First-principles data

Calculations on Al_Hf defect in a free-standing 1T-HfS₂ monolayer with dielectric-dependent range-separated hybrid r²SCAN yield a most stable charge with Fermi level in mid gap of -1 e, a highest stable charge of 1 e and a lowest stable charge of -1 e.
With PBEsol at r²SCAN's lattice, we obtain for boron on the indium site in cubic InP in #216 (0 charge state, Td symmetry) a mean distance from B to 4 P neighbours (for the defect's B, 64-site cell, one k-point) of 2.092 Å.
Calculations on an interstitial fluorine atom in monoclinic ZrO₂ (total spin moment of 1 μB in the 0 charge state and 0 μB in the -1 charge state, with a metastable structure in the -1 charge state) with HISS + one-dimensional multiphonon theory with HSE06 coupling (remark: the host also self-traps holes; from an extrapolated curve; near or past the s-wave limit, so it only shows fast capture; such values missed their lab check badly, and real capture can be far faster) yield a direct multiphonon capture cross-section at 300 K (hole capture at charge -1) of 3.8e-15 cm².
With r²SCAN ΔSCF on r²SCAN+rVV10 geometries, we obtain for an N atom (in C6H18N3Ti; bonded to 2 C and Ti; one of 3 alike) of the adsorbed product of the step Ti(NMe2)4 → Ti(NMe2)3* + NMe2* on bare Cu(111) (coverage 1.14 per nm²) (remark: its lab check passed, but had no case like this; the product may have lower forms) a core-level N 1s binding energy (from the Fermi level, calibrated to one measured line) of 398.06 eV.
Calculations on BH on the (111) surface of rhodium with r²SCAN+rVV10//rev-vdW-DF2 (remark: the same calculation in rev-vdW-DF2 missed its lab check; the slab's lower magnetic state isn't used) yield a formation energy (against BH3(g) and H2(g)) of -2.10 eV.
Calculations on Pca2_1 Hf₀.₅Zr₀.₅O₂:(La,Y) with 6.25% La and 6.25% Y on the cation sublattice and 3.12% charge-compensating V_O on the O sublattice (0 GPa, Hf₁₄Zr₁₄La₂Y₂O₆₂ quasirandom supercell, single configuration) with r²SCAN+rVV10 yield an effective coordination number of Y of 6.7, a mean bond length of Y of 2.287 Å, an effective coordination number of O of 3.3 and a mean bond length of O of 2.147 Å.
With RPBE on rescaled r²SCAN geometries, we obtain for an extra H atom in amorphous Ta36Si14N50 (mean over cells, without zero-point energy) (remark: not checked against measurements; a cell of the glass isn't fully settled; for H in metallic glasses such barriers are mostly above the measured ones; a learned potential made the glass) an activation energy of permeation (per atom, from H2 gas) of 1.27 eV and an activation energy of diffusion of 1.55 eV.
Calculations on gaseous RhH(Me-amd)(OH)(CO) (Me-amd: N,N'-dimethylacetamidinate) with ωB97X-D3(BJ) yield a dipole moment of 3.71 D.
Calculations on the gas-phase reaction SiHMe(OEt)2 + HF → SiMeF(OEt)2 + H2 with r²SCAN-D4//PBE0-D3(BJ) (remark: not checked against measurements; the barrier from the reactants' complex may be much higher) yield an activation enthalpy at 298 K (one step, from separated reactants) of 75.6 kJ/mol.
Calculations on atomic Cl adsorbed on Mo/N-terminated β-Mo2N(001) with detailed balance with unit sticking on r²SCAN+rVV10//rev-vdW-DF2 (remark: the same calculation in rev-vdW-DF2 missed its lab check on binding energies) yield a log10 of the desorption rate constant in s⁻¹ (200 °C) of -32.2, a log10 of the desorption rate constant in s⁻¹ (300 °C) of -24.1 and a log10 of the desorption rate constant in s⁻¹ (400 °C) of -18.4.
Calculations on single Hf atom on freestanding pristine monolayer TiS₂ in the 1T phase with r²SCAN+rVV10 (remark: not checked against measurements; a trap on the path costs more to leave) yield a barrier to pass through the sheet from where it lands of 1.45 eV.
With HSE06 ΔSCF on r²SCAN geometries, we obtain for an In atom (neighbours O at 2.08, 2.10, 2.13, 2.14 and 2.42 Å; nearest metal In at 3.16 Å; 3.72 Å from the defect) at interstitial H (charge +1; as a hydroxyl; nearest metals In at 2.6 Å, In at 2.6 Å, In at 3.0 Å, In at 3.1 Å and In at 3.2 Å) in a-In–Ga–Zn–O with cation ratio In:Ga:Zn = 10:1:1 (remark: not checked against measurements; a learned potential made the glass; includes a lasting rearrangement of the glass; without the cell's charged background, about 0.2 eV higher per unit of positive charge) a core-level In 3d binding-energy shift (relative to its element's mean in the defect-free film) of 0.62 eV.
Calculations on the gas-phase dissociative electron attachment e⁻ + H2SO4 → HOSO3⁻ + H (parent molecule: sulfuric acid) with r²SCAN-D4//ωB97X-D3(BJ) (remark: not checked against measurements) yield a thermochemical threshold energy at 0 K of -0.11 eV.
Calculations on the gas-phase ion-pair formation e⁻ + La(iPrCp)2 → La(iPrCp)⁺ (rearranged) + iPrCp⁻ + e⁻ with B2GP-PLYP-D3(BJ)//ωB97X-D3(BJ) (remark: not checked against measurements) yield a thermochemical threshold energy at 0 K of 7.25 eV.
Calculations on LiMg₂Ga in #225 (r2SCAN-relaxed structure) with r²SCAN + Boltzmann transport with a constant mean free path (remark: this method missed its lab check; the bands' parts of the mean Hall coefficient nearly cancel, so unequal scattering could change even its sign) yield an apparent carrier density from the size of the mean Hall coefficient at 295 K of 5.02 ×10²² cm⁻³ and a Hall mobility at 295 K per nm of mean free path of 0.517 cm²/(V s).
Calculations on a surface O atom (bonded to 3 Ir; 1.1 Å below the surface's top heavy atom; one of 12 alike) of clean IrO₂(110) surface with RPBE ΔSCF on r²SCAN+rVV10 geometries (remark: its lab check passed, but had no case like this; the thin slab distorts) yield a core-level O 1s binding energy (from the Fermi level, calibrated to one measured line) of 530.25 eV and a core-level O 1s binding-energy shift (relative to the substrate's own line) of -0.05 eV.